AgPd2Zn (P4/mmm) (P4/mmm before relaxation) was studied in DFT-r2SCAN, where its enthalpy of formation equals -0.39 eV per atom.
Within PET-OMat-S (machine-learned potential), RbFeF6 (R-3) is found to have a single-crystal elastic constant C44 of 6.07 GPa, a ν_VRH of 0.286, a polycrystalline longitudinal elastic wave velocity vl of 2.745 km s⁻¹, a transverse acoustic velocity vT in polycrystalline form of 1.502 km s⁻¹ and a Debye temperature (elastic) of 195.3 K.
PtSeO4 (Cmcm) was studied in optPBE-vdW (remark: doubtful: the gap is so narrow that the bands may be crossed or inverted), where its calculated Eg^dir equals 0.082 eV.
Within DFT-PBEsol, NiAl4 (I4/m) ((001) in-plane biaxial strain of +1.2%) is found to have an electronic density of states near the Fermi level (within about 0.2 eV) of 0.424 states/eV per atom, a strain energy Es of 2.200 meV atom⁻¹ and a ⟨σ∥⟩ (tension positive) of 1.940 GPa.
Within DFT-r2SCAN, AgNiF4 (P21/c) (AFM ↑↓↑↓) is found to have a calculated energy band gap of 0.00 eV.
Within PET-OMat-S (machine-learned potential), CoNi4Cu3 (P2/m) ((001) in-plane biaxial strain of +2%) is found to have a V/N of 11.4 Å^3/atom.
IrCoZn2 (P4/mmm) was studied in r2SCAN+SOC, where its electronic density of states near the Fermi level (within about 0.2 eV) equals 0.517 states/eV per atom, its maximum spin magnetic moment on a single atom equals 1.601 μ_B and its maximum on-site orbital magnetic moment (absolute value) equals 0.076 μ_B.
LaScAl2O6 (P4/mmm) (at p = 6 GPa) was studied in DFT-PBEsol, where its electron effective mass m* equals 0.72 mₑ.
Al2BNP2 (Cm) was studied in DFT-r2SCAN, where its enthalpy of formation equals -0.69 eV per atom.
Y2Co3RuGe4 (P-4m2) was studied in PET-OMat-S (machine-learned potential), where its enthalpy of formation equals -0.61 eV per atom.
Within HSEsol, CoAu3In2 (Cm) is found to have an electronic density of states near the Fermi level (within about 0.4 eV) of 0.279 states/eV per atom, a DOS spin polarization near EF of -3.66 % and a maximum spin magnetic moment on a single atom of 2.012 μ_B.
Within rVV10, C2N2S3 (Pnma) (at p = 8 GPa) is found to have an electron effective mass m* of 0.72 mₑ.